compound; symmetry; system; method; substitution energy [eV]
Sr3InO; Pm-3m, cubic; gallium dopant on an indium site (Ga_{In}), substitution level 1/8; DFT (PBEsol); 0.39